crystal, space group, system, functional, remark, result, expt.
rhombohedral ZrSnO3, R-3, "two-dimensional crystal, 2 ML", r2SCAN+rVV10, -, energy of cleavage 0.25 J/m^2, -
Y7Au2Te2, Imm2, "neutral Te vacancy (8-fold site), 33-atom cell", HSE, -, density of states within about 0.4 eV of the Fermi energy 0.715 states/eV per atom, -
tetragonal InZrSc2, I4/mmm, -, HSE, -, density of states within about 0.2 eV of the Fermi energy 1.151 states/eV per atom; average Fermi velocity 2.606 10⁵ m/s, -
VPt4, C2/m, "Mn substituting for V, 1 in 6", GGA-PBEsol, -, ΔE_sub 1.01 eV, -
(010)-oriented monoclinic HgAg2GeS3Te surface, Cm, d_slab = 12.0 Å, HISS, doubtful: it includes the strain energy of another functional's geometry, surface energy σ 0.26 J/m^2, -
monoclinic Sc3Sb2Te, C2/m, -, GGA-PBEsol, doubtful: it relaxed to a cell whose proportions differ from the given one's by over 8%, formation energy from the elements -1.08 eV/atom, -
tetragonal SnGaCuSe4, I-4, -, r²SCAN, -, theoretical max. energy gap near E_F 0.797 eV; theoretical energy separation between the highest filled and lowest empty states 0.797 eV, SnGaCuSe4 (tetragonal): band gap = 1.42 eV
(11-20)-oriented rhombohedral Sn6AuPd3 surface, R-3m, d_slab = 8.8 Å, r²SCAN, -, surface energy σ 0.72 J/m^2, -
SnGe2Si3N8, Imm2, "neutral N vacancy (next to 2 Ge and 2 Si), 28-atom cell", HSE, -, theoretical energy separation between the highest filled and lowest empty states 0.000 eV, -
orthorhombic Hf2LaNaO6, Imm2, "antimony on the hafnium site (SbHf), 1 out of 8", GGA-PBEsol, doubtful, ΔE_sub 7.40 eV, -
monoclinic Mo3S5Te, Cm, "two-dimensional crystal, layer count 1", HSE06+D3, -, theoretical lowest direct bandgap 2.155 eV, -
ScPd2Ga, P63/mmc, -, optB88-vdW, doubtful: it includes the strain energy of another functional's geometry, formation energy from the elements -0.82 eV/atom, -